Q: What does r²SCAN give for a sheet of Ge3Bi3Sb2AsSe12?
A: The computed E_gap is 0.18 eV.

Q: What does r²SCAN give for a neutral Cu-on-Sb antisite (4-fold site) in LaCuSb2 [P4/nmm] (32-atom cell, from the pure elements) (remark: doubtful: it includes the strain energy of another functional's geometry)?
A: The defect formation energy is 1.94 eV.

Task: estimate the PBEsol result for As on the Pb site in In4Sn3Pb [I-42m, #121] (1 out of 4).
Answer: length of lattice vector a 8.228 angstrom, lattice parameter c 6.302 angstrom, average nearest-neighbor distance at the 6-coordinate dopant site 2.902 angstrom and change in average atomic volume -1.673 %

Task: estimate the LDA result for O on the N site (site 4 of 4) in WMoN2 [P3m1, #156] (1 out of 16).
Answer: length of lattice vector a 2.818 angstrom, lattice parameter c 11.36 angstrom, average nearest-neighbor distance at the 6-coordinate dopant site 2.193 angstrom and change in average atomic volume 0.256 %

Q: What does PBEsol give for Ru2PtNi [P4mm, #99] (remark: doubtful: it includes the strain energy of another functional's geometry)?
A: The ΔEf is 0.04 eV atom⁻¹.

Task: estimate the PBE+D3(BJ) result for MoW2Se3Te3 [Cm, #8] (remark: doubtful).
Answer: conduction-band effective mass 0.50 m_0

Q: What does PBEsol give for Cd6Te4SSe [Cm, #8]?
A: The density is 5.702 g cm⁻³, the nearest-neighbor distance averaged over all atoms is 2.677 angstrom, the length of lattice vector a is 16.55 angstrom, the cell length b is 4.468 angstrom, the lattice parameter c is 10.60 angstrom and the lattice angle β of the conventional cell is 105.6 degrees.

Q: What does PBE give for a (110) film of CoNiAl2 (ca. 10 Å thick, outermost aluminum exchanged for indium)?
A: The work function is 4.09 eV.

Q: What does PBEsol give for In4Te3S3 [P1, #1]?
A: The mean interatomic distance between tellurium and its 2 nearest neighbouring atoms is 2.813 angstrom.

Q: What does r²SCAN give for a RbAsF6(11-20) slab [R-3, #148] (film thickness 11.4 Å)?
A: The electron affinity is 3.47 eV.

Task: estimate the PBE+U result for a wurtzite ZnSe(10-10) slab (film thickness 13.8 Å) (remark: doubtful: it includes the strain energy of another functional's geometry).
Answer: specific surface energy 0.31 J m⁻²
Experiment gives ZnSe (F-43m) a surface energy of 0.6 J/m² ((110) face, fracture energy, fracture experiments).

Task: estimate the HSEsol result for Cd substituting for In in a sheet of InTe (1 in 18).
Answer: computed widest gap in the density of states around EF 1.571 eV, computed highest occupied to lowest unoccupied eigenvalue gap 0.318 eV and largest on-site spin moment 0.091 Bohr magnetons

Q: What does r²SCAN give for a HfZrN2(11-20) slab [P-6m2, #187] (film thickness 9.4 Å)?
A: The work function is 3.89 eV.

Q: What does PBEsol give for an InGa5P6(010) slab [Cm, #8] (film thickness 17.5 Å)?
A: The specific surface energy is 0.85 J m⁻².

Task: estimate the mBJ result for a neutral Y-on-In antisite in YSc2InN4 [I-4m2] (32-atom cell).
Answer: computed widest gap in the density of states around EF 1.554 eV and computed highest occupied to lowest unoccupied eigenvalue gap 1.554 eV

Task: estimate the PBEsol result for Mn3W [Fm-3m, #225] (remark: doubtful).
Answer: enthalpy of mixing ΔH_mix with respect to pure Im-3m tungsten and Im-3m manganese -9.119 meV atom⁻¹

Task: estimate the HSE03 result for a TlBiSe2(11-20) slab [R-3m, #166] (film thickness 6.5 Å) (remark: doubtful: the gap is so narrow that the bands may be crossed or inverted).
Answer: computed direct gap Eg,dir 0.360 eV

Q: What does WC give for C substituting for O in rutile HfO2 [P42/mnm] (1 in 16) (remark: doubtful: it includes the strain energy of another functional's geometry)?
A: The substitutional energy is 9.50 eV.

Task: estimate the PBEsol result for a Ge2SiC(100) slab [Pmn21, #31] (film thickness 7.7 Å).
Answer: N(E) within ~0.2 eV of EF 0.284 states/eV per atom

Q: What does PET-MAD-S 1.6 (machine-learned potential) give for In4GaSb5 [Cm, #8]?
A: The ΔEf is -0.23 eV atom⁻¹.

Task: estimate the PBE+D3 result for a Mg2CdO3(10-10) slab [P-3m1, #164] (film thickness 8.1 Å).
Answer: work function 3.69 eV

Task: estimate the LDA result for an InGa5As6(010) slab [Cm, #8] (film thickness 12.4 Å).
Answer: electron affinity 4.47 eV

Q: What does PET-OMat-S (machine-learned potential) give for Ge on the P site in GaP [I-4m2, #119] (+2.4% biaxial strain in the (001) plane, 1/16 doping)?
A: The substitutional energy is 1.35 eV.

Q: What does r2SCAN+D3(BJ) give for a neutral Sn-on-Se antisite defect (site 5 of 6) in HfSnPtSe6 [P3m1, #156] (cell size N_atoms = 36) (remark: doubtful)?
A: The total spin magnetic moment of the cell is 0.216 Bohr magnetons and the largest on-site spin moment is 0.012 Bohr magnetons.